Computed values

Within ωB97X-D3(BJ), gaseous TiCl3(hmds)⁺ (doublet, cation of: (bis(trimethylsilyl)amido)trichlorotitanium) is found to have a highest chlorine atomic spin population (Hirshfeld) of 0.03 and a Hirshfeld spin population on the bis(trimethylsilyl)amido ligand of 0.93. gaseous VCl3(NEt2) (name: trichloro(diethylamido)vanadium) was studied in ωB97X-D3(BJ), where its highest chlorine atomic spin population (Hirshfeld) equals 0.03 and its sum of Hirshfeld atomic spin populations over the diethylamido ligand equals -0.14.